{"formula": "LaYAgAl", "sg": "P4mm, #99", "xc": "r2SCAN", "lattice constant a [Å]": 3.626, "lattice constant c [Å]": 7.794, "density [g/cm³]": 5.878, "mean distance to the nearest neighbour [Å]": 3.135, "shortest distance between two atoms [Å]": 3.055}
{"formula": "SrPb₂F₆", "sg": "Immm, #71", "xc": "HSE06", "lattice constant a [Å]": 4.177, "lattice constant b [Å]": 5.907, "lattice constant c [Å]": 12.52}